Al₂NP (space group #160), (112̄0) face, 8.7 Å film; DFT (PBEsol); electron affinity 4.4 eV